Calculated properties

* RbNaPtF$_{6}$ (#149), neutral native F interstitial, periodic cell with 27 atoms: DFT (PBEsol) net spin moment of the cell 1 μB, largest spin moment on one atom 0.241 μB
* CoIn$_{2}$, thin (101)-oriented layer, ≈8-Å-thick layer: vdW-DF2 work function 4.2 eV
* Zr$_{4}$C$_{2}$AsSe (#187): BEEF-vdW density of states within about 0.4 eV of the Fermi level 0.404 states/eV per atom
* PtTe (#131), (101) facet, t$_{film}$ = 10.2 Å: hybrid DFT (HSE06) (remark: doubtful: it includes the strain energy of another functional's geometry) surface energy 0.6 J/m2
* NaTaBr$_{6}$ (#12), 2D sheet, N = 2 layers: vdW-DF-cx electron affinity 5.0 eV
* Ca$_{3}$Zn (#62): PET-MAD-S 1.6 (machine-learned potential) shear modulus (Hill average) 11.17 GPa, Young's modulus (Hill average) 28.44 GPa, Poisson's ratio (Hill average) 0.273, longitudinal speed of sound in a polycrystal 3.983 km/s, transverse speed of sound in a polycrystal 2.224 km/s, elastic Debye temperature 227.3 K
* MgHg$_{2}$S$_{3}$ (#44): hybrid DFT (HSE06) formation energy -0.7 eV/atom
* RuRhAlSi (#216), (110) facet, t$_{film}$ = 8.3 Å: DFT (PBEsol) calculated band gap 0.0 eV